Cs3FeO3 (C2/m, no. 12), element: Cs; r2SCAN+rVV10; calculated band gap after filling with cesium: 0.94 eV